Computed values

Within r²SCAN, 6H-Ba3InRu2O9 is found to have a Vzz(In) of 0.80 ×10²¹ V/m², an In quadrupolar asymmetry parameter ηQ of 0.00, a magnitude of e²qQ/h at the In site of 14.9 MHz, a highest-frequency In NQR line of 2.49 MHz, a Vzz(Ru) of -9.15 ×10²¹ V/m² and a Ru quadrupolar asymmetry parameter ηQ of 0.00. tetragonal ScZr3In4 (P4/mmm) was studied in r²SCAN, where its CIELAB lightness equals 74, its a* equals 1, its yellowness (b*) equals 0.00 and its C* equals 1. tetragonal W3Mo (I4/mmm) was studied in r²SCAN, where its bulk modulus equals 308 GPa. Within r²SCAN, YAu4GaAl2 (R-3m) is found to have a distance between the nearest gold and aluminum atoms of 2.59 Å, a distance between the nearest gold and gallium atoms of 2.75 Å and a distance between the nearest yttrium and gold atoms of 3.03 Å. Within HSE, orthorhombic NdO(NO3) (Pcca) (remark: 4f levels left out) is found to have a calculated min. direct gap of 4.50 eV. Within HSE, triclinic RbFeP3O9 (P1) is found to have a calculated min. direct gap of 3.97 eV. Within r2SCAN+rVV10, Cs2CaThS4 (P2/m) is found to have a me* (DOS) of 0.74 m_0, a 300 K effective density of conduction-band states NC of 1.6e+19 cm^-3, an energy offset of the second conduction band from the first of 1.05 eV, a hole effective mass of 1.2 m_0, an effective hole mass for density of states calculations of 1.2 m_0 and a hole effective density of states (Nv) at 300 K of 3.2e+19 cm^-3. Within r2SCAN+rVV10, cubic Fr2PoCl6 (Fm-3m) is found to have a distance between the nearest polonium and chlorine atoms of 2.61 Å and a distance between the nearest francium and chlorine atoms of 3.74 Å.